r²SCAN run on ZnCu (Pm3̄m), in tension along [111], other stresses relaxed (remark: past the first instability in r2SCAN) finished: strain energy (at 5% tensile strain) = 20.2 meV/atom, strain energy (at 7.5% tensile strain) = 40.3 meV/atom, strain energy (at 10% tensile strain) = 64.5 meV/atom, strain energy (at 12.5% tensile strain) = 91.5 meV/atom, strain energy (at 15% tensile strain) = 120.5 meV/atom, strain energy (at 17.5% tensile strain) = 149.8 meV/atom
r²SCAN run on ZrB₂ (P6/mmm), AlB2-type structure, in tension along [0001], other stresses relaxed finished: strain energy (at 15% tensile strain) = 223.9 meV/atom, strain energy (at 17.5% tensile strain) = 291.1 meV/atom, strain energy (at 20% tensile strain) = 363.3 meV/atom, strain energy (at 22.5% tensile strain) = 439.7 meV/atom, strain energy (at 25% tensile strain) = 519.2 meV/atom, strain energy (at 27.5% tensile strain) = 600.6 meV/atom
r²SCAN run on Ni₂Si (Pnma), Co2Si-type structure, axes b < a < c, in shear on (010) along [001], other stresses relaxed finished: strain energy (at 1.4% shear strain) = 0.4 meV/atom, strain energy (at 3.5% shear strain) = 2.6 meV/atom, strain energy (at 7% shear strain) = 10.5 meV/atom, strain energy (at 10.5% shear strain) = 22.2 meV/atom, strain energy (at 14% shear strain) = 35.6 meV/atom, strain energy (at 17.5% shear strain) = 49.6 meV/atom
r²SCAN run on TiN (Fm3̄m), ordered alloy with C substituting for 1 of 8 N atoms, neutral Ti8N7C cell of symmetry Fm-3m, in tension along [100], other stresses relaxed finished: strain energy (at 1% tensile strain) = 1.7 meV/atom, strain energy (at 2.5% tensile strain) = 9.5 meV/atom, strain energy (at 5% tensile strain) = 33.8 meV/atom, strain energy (at 7.5% tensile strain) = 68.1 meV/atom, strain energy (at 10% tensile strain) = 109.0 meV/atom, strain energy (at 12.5% tensile strain) = 153.0 meV/atom
r²SCAN run on AlTi (P4/mmm), L10 structure, in biaxial tension in (100), equal strains in the plane, free along its normal (remark: run without spin, though a magnetic state lies lower at the highest stress) finished: strain energy (at 10% biaxial strain) = 125.3 meV/atom, strain energy (at 10.5% biaxial strain) = 135.0 meV/atom, strain energy (at 11% biaxial strain) = 144.2 meV/atom, strain energy (at 12% biaxial strain) = 159.6 meV/atom
r²SCAN run on SiC (F4̄3m), in biaxial tension in (111), equal strains in the plane, free along its normal finished: strain energy (at 12% biaxial strain) = 427.9 meV/atom, strain energy (at 14% biaxial strain) = 553.7 meV/atom, strain energy (at 16% biaxial strain) = 687.4 meV/atom, strain energy (at 18% biaxial strain) = 826.7 meV/atom, strain energy (at 20% biaxial strain) = 969.7 meV/atom, strain energy (at 22% biaxial strain) = 1114.9 meV/atom